Calculated properties

Calculations on monoclinic K<sub>4</sub>NaNb<sub>5</sub>O<sub>15</sub> (potassium sodium niobium oxide) (Pm, monoclinic) with r2SCANh yield a formation enthalpy of -2.77 eV per atom.
Calculations on triclinic Bi<sub>17</sub>W<sub>3</sub>O<sub>34</sub> (bismuth tungsten oxide) (P1, triclinic) with r2SCAN+U+rVV10 yield a formation enthalpy of -1.55 eV per atom.
Calculations on tetragonal BaBi<sub>2</sub>Ta<sub>2</sub>O<sub>9</sub> (barium bismuth tantalum oxide) (I4/mmm, tetragonal) with r2SCAN+rVV10 yield a formation enthalpy of -2.62 eV per atom.
With DFT (PBEsol), we obtain for rhombohedral Ba<sub>2</sub>PtAl intermetallic (R3m, rhombohedral) a formation enthalpy of -0.58 eV per atom.
Calculations on orthorhombic InMg<sub>2</sub>SbN<sub>4</sub> (Pmn2<sub>1</sub>, orthorhombic) with r2SCAN meta-GGA yield a formation enthalpy of -0.45 eV per atom.
Calculations on monoclinic CuMnCl<sub>3</sub> (copper manganese chloride) (C2/m, monoclinic) with r2SCAN+U+rVV10 yield a formation enthalpy of -1.20 eV per atom.
With r2SCAN+rVV10, we obtain for CaMgSn2As4 (I-4) a formation enthalpy of -0.46 eV per atom.
Calculations on Al2S3 (R-3m) with HSE06+D3 yield a formation enthalpy of -1.19 eV per atom. In experiments on Al2S3 (P61), the formation enthalpy is -172.9 kcal/mol, or -1.5 eV/atom (298 K, combustion microbomb calorimetry).